{"formula": "isolated Rh adatom on the bare RuAl(110) surface", "xc": "rev-vdW-DF2", "d_TS(ad–Al), shortest, lowest-barrier hop [Å]": 2.30, "height h at the TS of the most favorable hop, above the top atom of the clean surface [Å]": 1.77, "Bader charge at the transition state for the most favourable hop [e]": -0.72, "absolute Hirshfeld spin moment of the adatom at the saddle point of the easiest hop [μ_B]": 0.00}